First-principles data

| compound | space group | case | experimental value | theory | remark | result |
|---|---|---|---|---|---|---|
| Ga3PAsSb | P3m1 | selenium substituting for phosphorus (Se(P)) (site 1 of 2), site fraction 1/8 | - | N12 | - | calculated highest occupied to lowest unoccupied eigenvalue gap 0.000 eV |
| Ti-Pd-In compound TiPd2In | P63/mmc | (10-10) facet, film thickness 11.4 Å | - | DFT (LDA) | doubtful: it includes the strain energy of another functional's geometry | specific surface energy 2.11 J m-2 |
| CuSe2Cl | P21/c | 2D slab, 2 monolayers | - | rVV10 | - | E_vac − E_VBM 5.68 eV |
| TiSiC2 | P3m1 | - | - | MACE-MPA-0+D3(BJ) (machine-learned potential) | - | lowest optical-branch frequency at the BZ center (negative for an imaginary mode) 195.7 cm-1 |
| Cu3SbSe4 | Pmn21 | bismuth substituting for selenium (Bi(Se)) (site 1 of 3), site fraction 1/16 | - | r2SCAN+SOC | doubtful: it includes the strain energy of another functional's geometry | substitution energy E_sub 1.09 eV |
| Cu5Sn | Cmmm | - | Cu5Sn (phase not stated): band gap 0 eV (metallic, no gap) | hybrid DFT (HSE06) | - | calculated E_gap 0.00 eV |
| CaNi4Si2 | I4/mcm | (101) surface, 10.1 Å film | - | PET-OMat-S (machine-learned potential) | doubtful: the cells may differ in a second way, such as a distortion that only some of them made, so their differences needn't come from the stated change | specific surface energy 1.52 J m-2 |
| Bi5S7 (bismuth sulfide) | C2/m | neutral sulfur-site vacancy (V(S)) (site 4 of 4), supercell size: 36 atoms | - | hybrid DFT (HSE06) | - | density of states within about 0.4 eV of the Fermi energy 0.055 states/eV per atom |
| NbRh3 | Pm-3m | Pd substituting for Nb, 12.5% Pd | - | DFT (r2SCAN) | - | density of states within about 0.4 eV of the Fermi energy 0.783 states/eV per atom |
| Mg2Al2Se5 (magnesium aluminum selenide) | P-3m1 | 2D slab, 1-layer | - | r2SCAN+D3(BJ) | - | electron affinity 3.11 eV |
| TlSe-type In0.5Ga0.5Te | - | bismuth substituting for gallium (Bi(Ga)), site fraction 1/8 | - | PBE0-1/3 | doubtful | calculated widest band gap in the vicinity of the Fermi level 1.068 eV; calculated highest occupied to lowest unoccupied eigenvalue gap 1.068 eV |
| InAs (indium arsenide) | P42/mnm | - | InAs (phase not stated): band gap 0.36 eV (direct, approximate value) | hybrid DFT (HSE06) | - | calculated E_gap 0.48 eV |
| MoReS3Te | Pm | 2D slab, 3 monolayers | - | DFT (r2SCAN) | doubtful: the cells may differ in a second way, such as a distortion that only some of them made, so their differences needn't come from the stated change | density of states within about 0.2 eV of the Fermi energy 0.592 states/eV per atom |
| Zn4STe2Se | Pm | - | - | Stillinger-Weber (force field) | - | vt (polycrystal) 2.486 km s⁻¹; Debye temperature from elastic wave velocities 284.0 K |
| SbAsO3 | - | neutral antimony-site vacancy (V(Sb)) in a sheet, supercell size: 30 atoms, reference: pure elements | - | DFT (LDA) | doubtful: it includes the strain energy of another functional's geometry | ΔEf 4.36 eV |
| AuCu3-type YSn3 | - | - | - | DFT (r2SCAN) | - | density of states within about 0.2 eV of the Fermi energy 0.523 states/eV per atom; average vF 7.784 10⁵ m/s |